crystal  case  theory  remark  result
SiO2/Si0.75Ge0.25(001) system with the in-plane lattice parameter fixed to that of Si  Ge atom (bonded to 3 Si at 2.40 to 2.55 Å; 2.0 Å from the defect's centre; 7.3 Å into the Si0.75Ge0.25 from the interface) at a Ge vacancy (charge 0; 6.3 Å into the Si0.75Ge0.25 from the interface) in a stack  HSE06 ΔSCF  atoms' shifts narrowly missed their lab check; one small model of the interface; the alloy is an ordered stand-in; not converged with the cell's size  ΔBE(Ge 2p) vs. the interior average of defect-free Si0.75Ge0.25 -0.19 eV
AlN (aluminium nitride)  complex of a Ga dopant on an Al site and a Ge dopant on an Al site, charge +1, atom: Ge with 4 N at 1.87 to 1.88 Å, part of the defect  PBEsol ΔSCF on r2SCAN geometries  such values missed their lab check  Ge 2p core-level binding energy shift relative to substitutional Ge on the Al site in charge state +1 -0.03 eV
pseudomorphic Si0.5Ge0.5 on Si(001)  Ge atom (bonded to 2 Si at 2.41 to 2.49 Å and 1 Ge at 2.47 Å; 2.0 Å from the defect's centre; 6.2 Å into the Si0.5Ge0.5 from the interface) at a Ge vacancy (charge -1; spin moment 1 μB; 4.9 Å into the Si0.5Ge0.5 from the interface) in a stack  PBEsol ΔSCF on HSE06 geometries  atoms' shifts narrowly missed their lab check; one small model of the interface; the mean of any spin-split line  XPS binding-energy shift of Ge 2p from the same atom's defect-free value -0.72 eV